DFT results

With r2SCAN, we obtain for Mo substituting for Si at the (211) twin boundary in C11b MoSi2 (areal concentration: one antisite defect in every 0.85 nm²) (remark: not checked against measurements) a Rice-Wang change in the work of separation per antisite atom (negative if embrittling) (antisite atom left where the cleavage finds it) of 0.80 eV, a change in the work of separation per area (antisite atom left where the cleavage finds it) of 0.15 J/m² and a free-surface segregation energy from a substitutional site in bulk MoSi2 (negative if bound) (antisite atom left where the cleavage finds it) of -2.34 eV.
With RPBE, we obtain for Co substituting for Si at the coincidence interface of B20 CoSi(001) with Ta-terminated WC-type TaN(0001) (one antisite atom per 1.54 nm², matched at 8:21 surface cells, rotated by 0°, TaN strained by -0.5% and -1.5%) (remark: the same calculation in r2SCAN missed its lab check; an idealized interface, with no sites tried inside the TaN; the interface was relaxed in a higher electronic state; the host has moments that may be an artifact; the conductor would break within itself first) a Rice-Wang change in the work of separation per antisite atom (negative if embrittling) (antisite atom on the TaN fracture surface) of 1.35 eV.
With RPBE+D4, we obtain for Co substituting for Si at the coincidence interface of B20 CoSi(001) with two sheets of graphene (1 antisite per 0.77 nm² of interface, 4:15 coincidence of surface cells, twist angle 15°, in-plane strains of 0.8% and -3% in graphene) (remark: the same calculation in r2SCAN missed its lab check; an idealized interface, with no sites tried inside the graphene; the interface was relaxed in a higher electronic state; the host has moments that may be an artifact) a Rice-Wang change in the work of separation per antisite atom (negative if embrittling) (antisite atom on the CoSi fracture surface) of 0.00 eV.
Calculations on Sc substituting for Al at the Σ5 (210)[001] symmetric tilt grain boundary in L1_2-Al3Sc (areal concentration: one antisite defect in every 1.12 nm²) with r2SCAN (remark: not checked against measurements) yield a Rice-Wang change in the work of separation per antisite atom (negative if embrittling) (antisite atom at its most stable site on either fracture surface) of -0.27 eV, a change in the work of separation per area (antisite atom at its most stable site on either fracture surface) of -0.04 J/m² and a free-surface segregation energy from a substitutional site in bulk Al3Sc (negative if bound) (antisite atom at its most stable site on either fracture surface) of -0.86 eV.
With PBEsol, we obtain for Sc substituting for Al at the metastable form of the coincidence interface of Al3Sc(111) with N-terminated wurtzite AlN(000-1) (4:13 surface-cell coincidence at 13.9° rotation, AlN strained by 3.2% and 3.2%, one antisite atom per 1.16 nm²) (remark: the same calculation in r2SCAN missed its lab check; an idealized interface, with no sites tried inside the AlN; the clean interface may be only metastable; the fracture surfaces are metastable; a lower, rearranged form isn't counted; the conductor would break within itself first; includes a transfer of charge that parted faces wouldn't have) a Rice-Wang change in the work of separation per antisite atom (negative if embrittling) (antisite atom on the AlN fracture surface) of -3.37 eV.
With RPBE, we obtain for Ti substituting for Si at the coincidence interface of C54 TiSi2(001) with Si-terminated 3C-SiC(111) (one antisite atom per 0.59 nm², matched at 3:7 surface cells, rotated by 10.7°, SiC strained by 1.6% and 1%, with a the shortest axis and c the longest) (remark: the same calculation in r2SCAN missed its lab check; an idealized interface, with no sites tried inside the SiC) a Rice-Wang change in the work of separation per antisite atom (negative if embrittling) (antisite atom on the TiSi2 fracture surface) of 0.41 eV.
Calculations on Ni-site Al at the [1-10] symmetric tilt Σ3 (111) grain boundary in CsCl-type NiAl (areal concentration: one antisite defect in every 0.57 nm²) with RPBE (remark: not checked against measurements; a lower, rearranged form isn't counted) yield a Rice-Wang change in the work of separation per antisite atom (negative if embrittling) (antisite atom at its most stable site on either fracture surface) of -1.01 eV.
With PBEsol, we obtain for Si substituting for Co at the Σ5 (310)[001] symmetric tilt grain boundary in fluorite CoSi2 (areal concentration: one antisite defect in every 0.89 nm²) (remark: not checked against measurements; the fracture surfaces are metastable) a Rice-Wang change in the work of separation per antisite atom (negative if embrittling) (antisite atom left where the cleavage finds it) of -0.75 eV.